DFT (r2SCAN) run on CsHg2AlS4 [C2221] finished: theoretical density = 5.43 g/cm^3, decomposition energy ΔEd (compound minus competing phases) = 75 meV per atom, cohesive energy per atom = 2.94 eV atom⁻¹
DFT (r2SCAN) run on NaEuPO4 [P-3m1] (remark: the magnetic order is undecided) finished: net magnetic moment μ = 1.00 μ_B/atom
r²SCAN+U run on Li3CoFe2O6 [C2/m] finished: mean atomic volume = 9.1 Å³/atom
DFT (r2SCAN) run on V2AlB2 [Cmmm] finished: net magnetic moment μ = 0.44 μ_B/atom
DFT (r2SCAN) run on CsCrBi2Sb [Pm] finished: mean atomic volume = 38.0 Å³/atom
r²SCAN+rVV10 run on Sr2MnReO6 [P21/c] finished: max. atomic moment = 3.77 μ_B, magnetization = 0.33 T, magnitude of the spin polarisation P at the Fermi energy = 19 %, ferromagnetic stabilization energy relative to the lowest competing magnetic order = 52 meV per magnetic atom [measured: saturation moment per atom 0.28 μB (double perovskite, 4.2 K, at 5 T)]
DFT (r2SCAN) run on delta-Ta2O5 [P6/mmm] finished: formation energy from the elements = -2.81 eV atom⁻¹ [measured: Ta2O5 (β, orthorhombic): formation enthalpy -2047.3 kJ/mol]
PBE0 run on SrMgHf2O6 [R3] finished: computed Eg (direct) = 7.03 eV, theoretical density = 7.37 g/cm^3, decomposition energy ΔEd (compound minus competing phases) = 82 meV per atom